Re (#194), (0001) intrinsic stacking fault with ...ABABCBCB... stacking, 2% biaxial tensile strain in the plane; DFT-r2SCAN (remark: rough); expansion normal to the fault: 0.01 Å
amorphous InGaZnO4 quenched at 3 K/ps, In atom (with a share of the trapped electrons; neighbours O at 2.10, 2.16 and 2.29 Å; nearest metal Ga at 2.80 Å; 1.72 Å from the defect) at an O vacancy holding one H (charge -1; as H on metal; the missing O was bonded to 1 In, 1 Ga and 1 Zn; nearest metals In at 1.7 Å, Ga at 1.8 Å, Zn at 2.1 Å, Zn at 2.8 Å and Ga at 3.1 Å); HSE06 on r²SCAN geometries (remark: such values missed their lab check, which had only other elements; a learned potential made the glass; metals trap two of the electrons, and in HSE06 such forms are almost never as stable as charge +1); quadrupole coupling C_Q of ¹¹⁵In: -325 MHz; field-gradient asymmetry η: 0.38